Computed values

Q: What does PBEsol ΔSCF on r2SCAN+rVV10 geometries give for a C atom (bonded to 3 H and In; C-In 2.18 Å; one of 2 alike) of intact adsorbed InMe3 on Mo(110), with half a layer of O in threefold hollows (2×1) (coverage 0.89 per nm²) (remark: not checked against measurements; at best metastable, as a reacted form is lower)?
A: The work-function-corrected C 1s BE shift (adsorbate-free surface Φ added) relative to C coordinated to 3 H and one In in trimethylindium (TMI) vapor is -1.50 eV.

Q: What does r2SCAN ΔSCF on r2SCAN+rVV10 geometries give for a C atom (bonded to 2 H and 2 C; one of 2 alike) of intact adsorbed BuOH on uncovered (0001) face of ruthenium (surface coverage 0.99 nm⁻²) (remark: not checked against measurements)?
A: The core-level C 1s binding-energy shift (relative to C bonded to 2 H and 2 C in gaseous BuOH, 1.52 and 1.52 Å from its heavy neighbours, after adding the adsorbate-free surface's work function) is -0.72 eV, the initial-state part of the C 1s shift (relative to C bonded to 2 H and 2 C in gaseous BuOH, 1.52 and 1.52 Å from its heavy neighbours, after adding the adsorbate-free surface's work function) is 1.55 eV and the final-state (screening) part of the C 1s shift (relative to C bonded to 2 H and 2 C in gaseous BuOH, 1.52 and 1.52 Å from its heavy neighbours, after adding the adsorbate-free surface's work function) is -2.27 eV.

Q: What does PBEsol ΔSCF on r2SCAN+rVV10 geometries give for a C atom (bonded to H, 2 C and Hf; one of 5 alike) of intact adsorbed HfCp(NMe2)3 on bare NiAl(110) surface (surface coverage 1.08 nm⁻²) (remark: not checked against measurements; the hole is probably overscreened in this small cell; a charge-transfer final state, so the main line may lie higher)?
A: The core-level C 1s binding-energy shift (relative to C bonded to H, 2 C and Hf in gaseous HfCp(NMe2)3, after adding the adsorbate-free surface's work function) is 0.25 eV.

Task: estimate the r2SCAN ΔSCF on r2SCAN+rVV10 geometries result for a C atom (bonded to 3 H and Al, and to Ni of the surface; C-Al 2.08 Å, C-surface Ni 2.20 Å) of intact adsorbed AlMe3 on bare NiSi(010), in the setting Pnma, whose b is the shortest axis (coverage 0.89 per nm²) (remark: not checked against measurements; the thin slab distorts; the surface is metastable, as it has a lower form; at best metastable, as a reacted form is lower).
Answer: ΔE_B(C 1s) relative to C bound to 3 H and Al in gaseous Me3Al, after adding the work function Φ of the adsorbate-free surface -1.18 eV, initial-state part of the C 1s shift (relative to C bonded to 3 H and Al in gaseous AlMe3, after adding the adsorbate-free surface's work function) 1.46 eV and final-state (screening) part of the C 1s shift (relative to C bonded to 3 H and Al in gaseous AlMe3, after adding the adsorbate-free surface's work function) -2.64 eV

Task: estimate the HSE06 ΔSCF on r2SCAN+rVV10 geometries result for a C atom (in CH3Al; bonded to 3 H and Al) of the adsorbed product of the step O-H* + O-AlMe2* → (O)2AlMe* + CH4 (earlier: AlMe3 monomer binds at O-H and loses Me as CH4) on amorphous SiO₂ surface at a coverage of 4.1 OH per nm² (surface coverage 0.69 nm⁻²) (remark: not checked against measurements; one small patch, and a learned potential made the glass; the surface is metastable, as it has a lower form; the product may have lower forms).
Answer: chemical shift of the carbon 1s binding energy relative to carbon bound to 3 H and Al in vapour-phase trimethylaluminium 0.72 eV

Q: What does r2SCAN ΔSCF on r2SCAN+rVV10 geometries give for a C atom (in C4F3; bonded to C, and to 2 Ru and Al of the surface) of reacted hexafluorobutadiene (split into 3 × F (on Al and Ru) and C4F3 (on Al and Ru)) on bare RuAl(110) surface (surface coverage 1.00 nm⁻²) (remark: not checked against measurements; other products may be lower)?
A: The work-function-corrected C 1s BE shift (adsorbate-free surface Φ added) relative to C bonded to 2 F and C in gas-phase C₄F₆ is -8.09 eV, the initial-state component of the C 1s binding-energy shift with respect to C bonded to 2 F and another C in the free C₄F₆ molecule (vacuum-referenced by adding the adsorbate-free surface's work function) is -3.94 eV and the core-hole relaxation part of the work-function-corrected ΔE_B(C 1s) w.r.t. C attached to 2 F and C in gas-phase C₄F₆ (adsorbate-free surface's φ added) is -4.15 eV.

Q: What does r2SCAN ΔSCF on r2SCAN+rVV10 geometries give for a C atom (in C8H13Pt; bonded to H and 2 C, and to Ir of the surface; one of 2 alike) of the adsorbed product of the step Pt(MeCp)Me3 → Pt(MeCp)Me2* + Me* on uncovered (111) face of iridium (surface coverage 0.98 nm⁻²) (remark: not checked against measurements; the product may have lower forms)?
A: The core-level C 1s binding-energy shift (relative to C bonded to H, 2 C and Pt in gaseous Pt(MeCp)Me3, 1.43, 1.43 and 2.33 Å from its heavy neighbours, after adding the adsorbate-free surface's work function) is -0.76 eV, the initial-state part of the C 1s shift (relative to C bonded to H, 2 C and Pt in gaseous Pt(MeCp)Me3, 1.43, 1.43 and 2.33 Å from its heavy neighbours, after adding the adsorbate-free surface's work function) is 1.51 eV and the final-state (screening) part of the C 1s shift (relative to C bonded to H, 2 C and Pt in gaseous Pt(MeCp)Me3, 1.43, 1.43 and 2.33 Å from its heavy neighbours, after adding the adsorbate-free surface's work function) is -2.27 eV.

Task: estimate the PBEsol ΔSCF on r2SCAN+rVV10 geometries result for a C atom (in CO; bonded to O, and to 4 W of the surface) of reacted CO2 (split into CO (on W) and O (on W)) on bare W(110) (coverage 0.88 per nm²) (remark: not checked against measurements; other products may be lower).
Answer: C 1s binding energy shift relative to C bonded to 2 O in gas-phase CO₂, with the work function of the adsorbate-free surface added -7.55 eV

Task: estimate the HSE06 ΔSCF on r2SCAN+rVV10 geometries result for a C atom (in C3H9Si; bonded to 3 H and Si; one of 3 alike) of the adsorbed product of the step O-H* + SiMe3(NMe2) → O-SiMe3* + HNMe2 on hydroxylated (111)-oriented MgO slab with 13.1 bridged OH groups per nm² (surface coverage 1.09 nm⁻²) (remark: not checked against measurements; the product may have lower forms).
Answer: XPS chemical shift of C 1s with respect to C bonded to 3 H and one Si in gaseous (dimethylamino)trimethylsilane -1.75 eV

Task: estimate the PBEsol ΔSCF on r2SCAN+rVV10 geometries result for a C atom (in C2H5S; bonded to 2 H, C and S) of reacted EtSH (split into C2H5S (on N and Si) and H (on Si)) on bare (0001) β-Si₃N₄ (surface coverage 0.67 nm⁻²) (remark: not checked against measurements; the surface is metastable, as it has a lower form; other products may be lower).
Answer: core-level C 1s binding-energy shift (relative to C bonded to 2 H, C and S in gaseous EtSH) -0.66 eV

Task: estimate the PBEsol ΔSCF on r2SCAN+rVV10 geometries result for a C atom (in C13H17HfO; bonded to 3 H and C; C-C 1.49 Å) of the adsorbed product of the step O-H* + Hf(MeCp)2Me(OMe) → O-Hf(MeCp)2(OMe)* + CH4 on hydroxylated α-Al₂O₃(0001) surface with 15.3 bridging OH groups per nm² (surface coverage 0.73 nm⁻²) (remark: not checked against measurements; the product may have lower forms).
Answer: core-level C 1s binding-energy shift (relative to C bonded to 3 H and C in gaseous Hf(MeCp)2Me(OMe)) -1.93 eV

Task: estimate the RPBE ΔSCF on r2SCAN+rVV10 geometries result for a C atom (bonded to 3 H and Si; C-Si 1.89 Å) of intact adsorbed SiMe3(NHSiMe3) on uncovered (111) face of rhodium (surface coverage 1.01 nm⁻²) (remark: not checked against measurements; at best metastable, as a reacted form is lower).
Answer: core-level C 1s binding-energy shift (relative to C bonded to 3 H and Si in gaseous SiMe3(NHSiMe3), after adding the adsorbate-free surface's work function) -1.18 eV

Q: What does PBEsol ΔSCF on r2SCAN+rVV10 geometries give for a C atom (bonded to H and 2 C; one of 3 alike) of intact adsorbed (benzene)(1,3-cyclohexadiene)ruthenium on bare TiN(100) surface (surface coverage 0.86 nm⁻²) (remark: not checked against measurements; partly dissociated, with a bond stretched by over 18%)?
A: The core-level C 1s binding-energy shift (relative to C bonded to H, 2 C and Ru in gaseous Ru(C6H6)(chd), 1.42, 1.42 and 2.21 Å from its heavy neighbours, after adding the adsorbate-free surface's work function) is -3.06 eV.

Q: What does r2SCAN ΔSCF on r2SCAN+rVV10 geometries give for a C atom (in C5H13AlO; bonded to 3 H and Al; one of 2 alike) of reacted AlMe2(OiPr) (inserted into a surface Ge-Si bond) on hydrogen-passivated Si₀.₅Ge₀.₅(100)-2×1 surface (one H on each dimer atom) (surface coverage 0.82 nm⁻²) (remark: not checked against measurements; one random arrangement of the alloy; other products may be lower)?
A: The chemical shift of the carbon 1s binding energy relative to carbon bound to 3 H and Al in dimethylaluminium isopropoxide vapour is -1.57 eV, the initial-state part of the C 1s shift (relative to C bonded to 3 H and Al in gaseous AlMe2(OiPr)) is 0.02 eV and the final-state (screening) part of the C 1s shift (relative to C bonded to 3 H and Al in gaseous AlMe2(OiPr)) is -1.59 eV.

Q: What does r2SCAN ΔSCF on r2SCAN+rVV10 geometries give for a C atom (bonded to 3 H and Si; C-Si 1.86 Å; one of 5 alike) of intact adsorbed SiMe3(NHSiMe3) on bare non-crystalline InGaZnO₄ (surface coverage 0.86 nm⁻²) (remark: not checked against measurements; one small patch, and a learned potential made the glass; a bond of the surface opens)?
A: The core-level C 1s binding-energy shift (relative to C bonded to 3 H and Si in gaseous SiMe3(NHSiMe3)) is 0.30 eV, the initial-state part of the C 1s shift (relative to C bonded to 3 H and Si in gaseous SiMe3(NHSiMe3)) is 1.40 eV and the final-state (screening) part of the C 1s shift (relative to C bonded to 3 H and Si in gaseous SiMe3(NHSiMe3)) is -1.10 eV.

Task: estimate the HSE06 ΔSCF on r2SCAN+rVV10 geometries result for a C atom (bonded to 2 H and 2 C; level with the adsorbate-free surface's top heavy atom) of intact adsorbed BuSH on amorphous HfO₂ surface at a coverage of 6.7 OH per nm² (surface coverage 0.84 nm⁻²) (remark: not checked against measurements; one small patch, and a learned potential made the glass).
Answer: core-level C 1s binding-energy shift (relative to C bonded to 2 H and 2 C in gaseous BuSH, 1.52 and 1.53 Å from its heavy neighbours) -1.31 eV

Q: What does r2SCAN ΔSCF give for C on N's site next to a vacancy of N in BN in F-43m (charge 0, atom: C with 4 B at 1.51 to 1.58 Å, part of the defect) (remark: such values missed their lab check)?
A: The C 1s core-level shift with respect to C_N in the -1 charge state is 0.96 eV, the initial-state C 1s binding-energy shift with respect to the C_N defect with charge -1 is 1.07 eV and the final-state screening term in ΔE_B(C 1s) relative to C_N(q = -1) is -0.11 eV.

Task: estimate the HSE06 ΔSCF on r2SCAN+rVV10 geometries result for a C atom (in C2H5O; bonded to 2 H, O and C) of reacted EtOH (split into C2H5O (on Zn) and H (on O)) on hydroxylated wurtzite ZnO(0001), with 5.6 bridging OH per nm² (coverage 0.92 per nm²) (remark: not checked against measurements; the slab has an unscreened polarization field; other products may be lower).
Answer: core-level C 1s binding-energy shift (relative to C bonded to 2 H, O and C in gaseous EtOH) -2.89 eV

Q: What does HSE06 ΔSCF on r2SCAN+rVV10 geometries give for a C atom (bonded to 3 H and O) of intact adsorbed MeOH on adsorbate-free Si(100) with buckled Si-Si dimers in a p(2×2) arrangement (surface coverage 0.85 nm⁻²) (remark: not checked against measurements; less sure, as electrons probably drifted into a level that the hole pulls down)?
A: The C 1s binding energy shift relative to C bonded to 3 H and O in gas-phase methanol is -0.14 eV.

Q: What does HSE06 ΔSCF on r2SCAN+rVV10 geometries give for a C atom (in C3H9Si; bonded to 3 H and Si, and to Al of the surface) of reacted SiMe3Cl (split into C3H9Si (on Al and N) and Cl (on Al)) on bare AlN(101̄0) surface (surface coverage 1.08 nm⁻²) (remark: not checked against measurements; other products may be lower)?
A: The C 1s binding energy shift relative to C bonded to 3 H and one Si in gas-phase SiMe3Cl is -0.42 eV.

Q: What does RPBE ΔSCF on r2SCAN+rVV10 geometries give for a C atom (bonded to H and 2 C, and to Ta of the surface; C-C 1.40 to 1.43 Å, C-surface Ta 2.74 Å) of intact adsorbed aniline on bare cubic TaN(100), distorted (coverage 0.65 per nm²) (remark: not checked against measurements; the thin slab distorts; the surface is metastable, as it has a lower form; the slab is probably too thin, so it may be 0.4 eV off)?
A: The shift in carbon 1s binding energy, after addition of the substrate's work function before adsorption, from that of carbon bonded to H and 2 C in aniline vapour (1.39 and 1.39 Å from its non-hydrogen neighbours) is -1.87 eV.

Task: estimate the r2SCAN ΔSCF on r2SCAN+rVV10 geometries result for a C atom (bonded to 2 O and C, and to O of the surface) of intact adsorbed acetic acid on bare monoclinic-phase ZrO₂ (1̄11) substrate (surface coverage 0.75 nm⁻²) (remark: not checked against measurements; at best metastable, as a reacted form is lower).
Answer: C 1s CLS vs. the C site with 2 O and one C as bonded neighbors in gas-phase AcOH -0.81 eV, initial-state C 1s binding energy shift with respect to C bound to 2 O and another C in gaseous AcOH 1.33 eV and C 1s BE shift due to final-state effects (ref. C bound to 2 O and C in AcOH vapour) -2.14 eV

Q: What does RPBE ΔSCF on r2SCAN+rVV10 geometries give for a C atom (in C5H5; bonded to H and 2 C, and to Cu of the surface; one of 4 alike) of the adsorbed product of the step RuCp2 → Ru(C5H5)* + C5H5* on uncovered (111) face of copper (surface coverage 1.14 nm⁻²) (remark: not checked against measurements; the product may have lower forms)?
A: The C 1s core-level shift (CLS) referenced to C with one H, 2 C and one Ru as neighbors in the free ruthenocene molecule, with the adsorbate-free substrate's work function added is -1.28 eV.

Q: What does RPBE ΔSCF on r2SCAN+rVV10 geometries give for a C atom (bonded to O and Mo; one of 5 alike) of intact adsorbed Mo(CO)6 on clean CoSi₂(111) surface with Si–Co–Si trilayer termination (surface coverage 0.91 nm⁻²) (remark: not checked against measurements; at best metastable, as a reacted form is lower)?
A: The C 1s core-level shift (work function of the adsorbate-free surface added) with respect to C bound to O and Mo in gaseous molybdenum hexacarbonyl is -2.03 eV.